With r2SCAN, we obtain for an ordered alloy with In on 1 of 8 Al sites in AlN (P63mc, hexagonal) (B4 parent lattice, cell formula Al7InN8, cell symmetry P3m1, total charge 0, shear plane (10-10), shear direction [-12-10], all other stresses zero) a strain normal to the plane (at 21% shear strain) of 2.7 %, a strain normal to the plane (at 22.3% shear strain) of 3.0 %, a strain normal to the plane (at 24.5% shear strain) of 3.4 % and a strain normal to the plane (at 28% shear strain) of 3.8 %.